Calculated properties

With DFT-r2SCAN, we obtain for a neutral missing Si atom (site 2 of 4) in monoclinic Si$_{2}$Sn$_{3}$ (space group Cm, monoclinic) (30-site supercell, μ_Si at the Si-rich limit) a defect formation enthalpy ΔH$_{f}$ of 1.76 eV.